Sr₄SBr₆ (P4₂/nmc) / r2SCAN+rVV10 / hole effective mass in the ab plane: 19 mₑ / effective hole mass along the crystallographic c axis: 36 mₑ
WCr₂Si₆ (C222) / r2SCAN / effective hole mass along the crystallographic c axis: 0.64 mₑ / a-axis hole effective mass: 0.91 mₑ / m*_h,b: 1.0 mₑ
Rb2PdBi2 (Cmcm) / r2SCAN+rVV10 / effective hole mass along the crystallographic c axis: 0.79 mₑ / a-axis hole effective mass: 1.5 mₑ / m*_h,b: 2.2 mₑ
K₂SrAsS₄ (P1) / r2SCAN+rVV10 / hole mass 5° off [10−1]: 2.0 mₑ / effective hole mass along a direction 7 degrees from the crystallographic b axis: 4.8 mₑ / hole mass 16° off [1−11]: 11 mₑ